Calculated properties

ZrSnSe4 [P2/m, #10] was studied in r2SCAN+rVV10, where its shear modulus equals 18 GPa and its Young's modulus E equals 46 GPa.

Within r2SCAN+rVV10, Y3Fe2Ru4 [P-1, #2] is found to have a maximum atomic magnetic moment μ_max of 2.90 μ_B, a J_s of 0.44 T, an unsigned degree of spin polarisation at E_F of 14 % and a ferromagnetic stabilization energy relative to the lowest competing magnetic order of 13 meV per magnetic atom.